| Compound | Symmetry | System | Theory | Remark | Electron affinity [eV] | measured |
|---|---|---|---|---|---|---|
| 2H-CuGaO2 | P63/mmc | (10-10) surface, 10.2 Å film | DFT (PBEsol) | - | 4.2 | - |
| (100) InGaTe₅ surface | I-4 | t_film = 4.0 Å | DFT (PBEsol) | - | 4.9 | - |
| (11-20) CuPt-ordered In₀.₅Al₀.₅P surface | - | t_film = 6.0 Å | HSE03 | - | 4.8 | - |
| (100) BaFe₂P₂O₈ surface | P-1 | t_film = 8.1 Å | DFT (PBE) | - | 4.2 | - |
| 1T-HfS₂ | - | isolated sheet, 3 monolayers | DFT (PBE) | - | 5.3 | - |
| (001) TiO₂ surface | Pnma | t_film = 18.0 Å | DFT (PBE) | - | 3.9 | TiO2 (rutile, P42/mnm): electron affinity 4 eV |
| (100) GeSi₂N₄ surface | P2₁/m | t_film = 13.5 Å | DFT (PBE) | - | 5.8 | - |
| Al2TeSe | - | sheet | DFT (PBE) | doubtful | 3.6 | - |